tetragonal Au2InGaTe4 [I-42m]; PBEsol; volume per atom 31.0 Å³/atom
orthorhombic CaMgZn2Se4 [Imm2]; r2SCAN; enthalpy of formation -1.20 eV/atom
CeLaCd3Pb3 [P-4m2], +2.4% biaxial strain in the (100) plane; SevenNet-0 (machine-learned potential); volume per atom 28.5 Å³/atom
orthorhombic ZrNbMo2Si2 [Pmn21]; MS0 (remark: doubtful: it includes the strain energy of another functional's geometry); enthalpy of formation -0.52 eV/atom